r2SCAN+D3(BJ) run on cubic AuAgGa2 (Fm-3m, no. 225), at a pressure of 3 GPa finished: electronic DOS in a window of about ±0.2 eV centered on the Fermi energy = 0.352 states/eV per atom, average Fermi velocity = 11.96 10⁵ m/s
optB86b-vdW run on orthorhombic FePtPdNi (Pmmm, no. 47), [001] axis strained uniaxially by -1% finished: electronic DOS in a window of about ±0.2 eV centered on the Fermi energy = 0.928 states/eV per atom, average Fermi velocity = 2.840 10⁵ m/s, spin polarization near EF = -59.34 %, maximum local spin moment = 3.150 μB
LDA (VWN) run on trigonal InSbNAs (P3m1, no. 156) finished: electronic DOS in a window of about ±0.2 eV centered on the Fermi energy = 0.071 states/eV per atom
DFT-PBEsol run on InLiO (P4/mmm) finished: electronic DOS in a window of about ±0.2 eV centered on the Fermi energy = 0.152 states/eV per atom, average Fermi velocity = 7.792 10⁵ m/s
DFT-PBE run on L12 TiPd3 (remark: doubtful) finished: electronic DOS in a window of about ±0.2 eV centered on the Fermi energy = 0.357 states/eV per atom
DFT (LDA) run on orthorhombic MnCoPtNi (Pmmm, no. 47) finished: electronic DOS in a window of about ±0.2 eV centered on the Fermi energy = 1.205 states/eV per atom, average Fermi velocity = 2.564 10⁵ m/s, spin polarization near EF = 36.22 %, maximum local spin moment = 2.634 μB
DFT-PBE run on trigonal PtTa4C4Sn (P3m1, no. 156) finished: electronic DOS in a window of about ±0.2 eV centered on the Fermi energy = 0.589 states/eV per atom
DFT (LDA) run on trigonal Sn5Si2C (P3m1, no. 156) finished: electronic DOS in a window of about ±0.2 eV centered on the Fermi energy = 0.309 states/eV per atom
PW91 run on LaHg2 (P6/mmm) finished: electronic DOS in a window of about ±0.2 eV centered on the Fermi energy = 0.746 states/eV per atom, average Fermi velocity = 5.200 10⁵ m/s
DFT-PBE run on YCI, sheet, +3% uniaxial strain along a shortest lattice vector, other dimensions held finished: electronic DOS in a window of about ±0.2 eV centered on the Fermi energy = 0.291 states/eV per atom, E_strain = 5.972 meV atom⁻¹, uniaxial stress (tension positive) = 2.658 N/m
WC run on Sr2AlBiO6 (P4/mmm) (remark: doubtful) finished: electronic DOS in a window of about ±0.2 eV centered on the Fermi energy = 0.060 states/eV per atom
DFT-PBEsol run on rhombohedral Eu2TeSe (R-3m, no. 166) (remark: doubtful) finished: electronic DOS in a window of about ±0.2 eV centered on the Fermi energy = 0.445 states/eV per atom, spin polarization near EF = 87.88 %
WC run on L12 Ni3Si, biaxially strained by -1% in the (001) plane (remark: doubtful) finished: electronic DOS in a window of about ±0.2 eV centered on the Fermi energy = 0.446 states/eV per atom
r2SCAN+rVV10 run on rhombohedral ReSTe (R3m, no. 160) finished: electronic DOS in a window of about ±0.2 eV centered on the Fermi energy = 0.784 states/eV per atom, average Fermi velocity = 3.008 10⁵ m/s
BLYP run on orthorhombic CrGeTe2 (Pnnm, no. 58), biaxially strained by +0.8% in the (001) plane finished: electronic DOS in a window of about ±0.2 eV centered on the Fermi energy = 0.244 states/eV per atom, spin polarization near EF = 99.00 %, maximum local spin moment = 3.821 μB
DFT (LDA) run on L10 PtZn finished: electronic DOS in a window of about ±0.2 eV centered on the Fermi energy = 0.211 states/eV per atom, average Fermi velocity = 11.37 10⁵ m/s
DFT-PBEsol run on tetragonal Ta4N5 (I4/m, no. 87), biaxially strained by -1% in the (110) plane finished: electronic DOS in a window of about ±0.2 eV centered on the Fermi energy = 0.170 states/eV per atom, E_strain = 5.015 meV atom⁻¹, mean in-plane stress (negative in compression) = -7.180 GPa
DFT-r2SCAN run on Ti (Im-3m) finished: electronic DOS in a window of about ±0.2 eV centered on the Fermi energy = 1.240 states/eV per atom, average Fermi velocity = 3.445 10⁵ m/s, spin polarization near EF = 11.01 %, G_VRH = 11.27 GPa, Young's modulus (Voigt–Reuss–Hill average) = 32.60 GPa, C11 = 137.6 GPa; vs observed: shear modulus 15.3 GPa (β (bcc), 1273 K, average computed from measured single-crystal constants); Ti (P63/mmc): Young's modulus 110 GPa (annealed)
DFT-PBE run on tetragonal MnCoPt3Pd3 (P-4m2, no. 115) (remark: doubtful) finished: electronic DOS in a window of about ±0.2 eV centered on the Fermi energy = 1.144 states/eV per atom
DFT-PBE run on AlB2-type YB2, biaxially strained by +1% in the (0001) plane finished: electronic DOS in a window of about ±0.2 eV centered on the Fermi energy = 0.318 states/eV per atom, average Fermi velocity = 6.038 10⁵ m/s, E_strain = 2.677 meV atom⁻¹, mean in-plane stress (negative in compression) = 3.740 GPa
rev-vdW-DF2 run on GaSb (P4/mmm) finished: electronic DOS in a window of about ±0.2 eV centered on the Fermi energy = 0.457 states/eV per atom, average Fermi velocity = 10.84 10⁵ m/s
SCAN run on rhombohedral Ta4VC5 (R-3m, no. 166) finished: electronic DOS in a window of about ±0.2 eV centered on the Fermi energy = 0.368 states/eV per atom
revPBE run on orthorhombic TiTaNb2Ru4 (Amm2, no. 38) finished: electronic DOS in a window of about ±0.2 eV centered on the Fermi energy = 0.945 states/eV per atom
DFT (LDA) run on monoclinic Ni4GeSi3 (Pm, no. 6) finished: electronic DOS in a window of about ±0.2 eV centered on the Fermi energy = 0.262 states/eV per atom
PBEsol+SOC run on tetragonal PtAu (P4/mmm, no. 123), biaxially strained by -1% in the (110) plane finished: electronic DOS in a window of about ±0.2 eV centered on the Fermi energy = 0.746 states/eV per atom, average Fermi velocity = 5.066 10⁵ m/s
DFT-PBE run on monoclinic Al3AgSn (Cm, no. 8), at a pressure of 2.5 GPa finished: electronic DOS in a window of about ±0.2 eV centered on the Fermi energy = 0.388 states/eV per atom
DFT-PBE run on tetragonal LuPd2 (I4/mmm, no. 139) finished: electronic DOS in a window of about ±0.2 eV centered on the Fermi energy = 0.587 states/eV per atom, orientationally averaged unscreened plasma frequency = 4.507 eV, ħω_p,ab = 4.275 eV, intraband plasma frequency ωp (E ∥ c) = 4.938 eV, directionally averaged resistivity–mean free path product = 12.74 10⁻¹⁶ Ω m², (ρλ)_ab = 14.13 10⁻¹⁶ Ω m²
DFT (LDA) run on Li2NbOsS6 (R-3) finished: electronic DOS in a window of about ±0.2 eV centered on the Fermi energy = 0.721 states/eV per atom
DFT-r2SCAN run on hexagonal TiCu (P-6m2, no. 187), biaxially strained by -1.6% in the (0001) plane finished: electronic DOS in a window of about ±0.2 eV centered on the Fermi energy = 0.948 states/eV per atom, average Fermi velocity = 3.324 10⁵ m/s
DFT (LDA) run on hexagonal MgSnSeTe (P-6m2, no. 187), at a pressure of 0.5 GPa finished: electronic DOS in a window of about ±0.2 eV centered on the Fermi energy = 0.532 states/eV per atom
DFT-PBE run on monoclinic Ag2CuSn (Pm, no. 6), [010] axis strained uniaxially by +1.2% finished: electronic DOS in a window of about ±0.2 eV centered on the Fermi energy = 0.293 states/eV per atom, σ_uniaxial (tensile > 0) = 0.635 GPa
rSCAN run on cubic In (I-43d, no. 220) finished: electronic DOS in a window of about ±0.2 eV centered on the Fermi energy = 0.483 states/eV per atom